According to r2SCAN+rVV10, a wurtzite Al0.67Sc0.33N(0001) film sandwiched between two Pt(111) electrodes under short-circuit boundary conditions (8 cation planes thick, ordered alloy with zigzag chains of the rarer cation, fcc Pt strained to fit the film, abrupt single-domain model, with W in place of the metal of the electrode's first plane at its top interface, polarized away from the top interface, at the interface that the polarization points away from) (remark: not checked against measurements) has a N_contacts/A for N(film)–W(electrode) of 25.3 per nm², a minimum N(film)–W(electrode) interatomic distance d_min of 2.27 Å, an average contact length d_avg from nitrogen in the film to tungsten in the electrode of 2.32 Å, a N_contacts/A for Al(film)–W(electrode) of 14.5 per nm², a minimum Al(film)–W(electrode) interatomic distance d_min of 2.63 Å and an average contact length d_avg from aluminum in the film to tungsten in the electrode of 2.85 Å.
According to r2SCAN-D4//ωB97X-D3(BJ), the gas-phase dissociation Sc(tBu)Cl2 → ScCl2 + tBu (remark: not checked against measurements) has a BDE at 0 K of 2.53 eV.
At the PBEsol on HSE06 geometries level, a W_Zr center in baddeleyite (zirconium oxide) (charge -1, spin 3/2, about C1 symmetry, nucleus: Zr with 7 O at 2.05 to 2.27 Å, 3.18 Å from the atom with the most spin) shows a ∫(ρ↑ − ρ↓) dV over the atom's Voronoi cell of 0.021 electrons.
At the HSE06 on r2SCAN+rVV10 geometries level, strontium and tantalum co-doped Hf0.5Zr0.5O2, monoclinic P21/c polymorph, 3.12% and 6.25% of cation sites respectively (σ = 0, single SQS configuration, Zr15Hf14Ta2SrO64) (remark: not checked against measurements) shows a highest occupied level relative to that of the polar Pca2_1 phase, aligned at the anions of -0.03 eV and a conduction band edge relative to that of the polar Pca21 phase, with levels aligned at the anions of -0.04 eV.
At the DFT-r2SCAN level, interstitial Ga in zinc-blende GaP in F-43m (net spin 1 μB at charge 0 and 0 μB at charge -1) (remark: one charge is never the lowest (negative U); such energies were too low in their lab check) shows a vertical luminescence energy for conduction-band electron capture, initial defect charge 0 of 0.21 eV, an E_abs for electron photoemission to the conduction band from q = -1 (vertical) of 0.69 eV, a photon energy of vertical emission on hole capture at charge -1, if radiative of 1.15 eV and a vertical excitation energy from the VBM to the defect level, initial charge state 0 of 1.64 eV.
At the r2SCAN+rVV10 level, a top Ba atom (originally bonded to 7 F) carrying 1 NMe2 (the surface has 1 F fewer) on BaF2(111) (periodic surface cell, 1.48 nm² in area) shows a Bader charge of the Ba atom of 1.69 e, a Q_Bader(ligands, total) of -0.80 e, an outward displacement of the Ba atom of 0.00 Å, a shortest Ba-surface bond distance, d_min of 2.61 Å and a number of bonds still linking the Ba atom to the surface of 6.
At the HSE06 on r2SCAN geometries level, an O atom (bonded to 1 In and 2 Ga at 1.84 to 2.07 Å) in amorphous InGaZnO_x (In/Ga/Zn molar ratio 3/2/1) (pristine structure from quench run 8) (remark: such values missed their lab check; a learned potential made the glass) shows a ¹⁷O QCC (C_Q) of 5.12 MHz.
According to rev-vdW-DF2, an ordered monolayer of the aminosilane C8H21NSi (O-H* + R-SiMe2(NMe2) → O-SiMe2R* + HNMe2, R = butyl) on hydroxylated α-Al2O3(1-102), with 4.1 terminal OH and 4.1 bridging OH per nm² (2.05 molecules per nm², 1 per cell) (remark: not checked against measurements) has an energy change per molecule on reaction of the gas with the uncoated surface (negative if energy is released) of -1.21 eV and an area-normalized reaction energy with respect to the uncoated substrate and the vapor (negative values favorable) of -2.5 eV/nm².
According to DFT-HSE06, Zr on Si's site next to a vacancy of Si in alpha-quartz SiO2 in P3221 (net spin 0 μB at charge 0 and 1 μB at charge -1) (remark: a lower electronic state was found; the carrier changes its orbital on the way; one vibration describes it poorly; such barriers missed their lab check, and real ones can be far lower) has a ΔEb for e⁻ capture (Marcus), initial charge state 0 of 0.15 eV, a classical thermal barrier for hole capture from the 1D configuration-coordinate model, starting charge state -1 of 0.00 eV and a non-radiative hole-capture barrier by Marcus theory, starting from charge state -1 of 0.09 eV.
At the HSE06//r2SCAN+rVV10 level, a single S adatom on bare wurtzite ZnO(10-10) (remark: the same calculation in r2SCAN+rVV10 missed its lab check on barriers; assumes that the spin changes freely along the path) shows a hopping barrier along the easiest diffusion direction of 1.731 eV and an Ed (hopping, second easiest direction) of 1.965 eV.
According to DFT-r2SCAN, near-interfacial V_O defect containing 2 added F atoms, a-ZrO2 on a-Al2O3 (0.1 angstroms inside the Al2O3 (amorphous) from interface 1) (remark: one site in one model; the defect moves or rebonds away from this site; includes a wider rearrangement of the stack; its depth differs with its charge; not checked against measurements) has an Eb relative to 2 free F atoms (positive if bound), at fixed charge q = +1 of 8.28 eV.
At the rev-vdW-DF2 level, an ordered monolayer of the carboxylic acid C3H6O2 (R-COOH → RCOO* + ½ H2, R = ethyl) on adsorbate-free Pt(111) surface (areal density 4.28 nm⁻², 2-molecule supercell) (remark: this kind of calculation missed its lab check) shows a monolayer thickness (top atom of the uncoated surface to top atom of the molecules, excluding H) of 4.2 Å.
At the DFT-HSE06 level, the Ga_Hf–v_O pair in HfZrO4 (HZO) in Pc, #7 (polar orthorhombic phase, Hf and Zr in alternate (001) planes, charge -2, spin 1/2, on the O site with 2 Hf and 1 Zr at a mean 2.11 Å, about C1 symmetry, nucleus: O with 2 Hf at 2.11 to 2.25 Å and 2 Zr at 2.16 to 2.20 Å, 2.2 Å from the atom with the most spin) shows a p-orbital spin population in the atom's PAW sphere of 0.019 electrons.
At the rev-vdW-DF2 level, the transition-state structure for H diffusing into the Ru(10-11) slab (H overlayer of 10.6 nm⁻² (7/cell), least-bound adatom between its lowest-energy sites at depth ≤ 2.15 Å and at 2.15–4.3 Å, the rest remaining on the surface) shows a maximum displacement of a substrate atom due to all H atoms in the supercell of 0.13 Å and a host-lattice strain energy per cell due to all H atoms of 0.49 eV.
According to PBE0-D3(BJ)//ωB97X-D3(BJ), the gas-phase dissociation SiF3(hmds) → SiF2(hmds) + F (hmds: bis(trimethylsilyl)amido) (remark: not checked against measurements) has a BDE at 0 K of 6.77 eV.
According to PW6B95-D3(BJ)//ωB97X-D3(BJ), the gas-phase ligand exchange Rh(acac)(cod) + SiCl4 → Rh(cod)Cl + SiCl3OC(CH3)(CHC(CH3)(O)) (acac: acetylacetonate, cod: 1,5-cyclooctadiene) (remark: not checked against measurements) has a reaction enthalpy ΔHr (298 K) of 62.2 kJ mol⁻¹.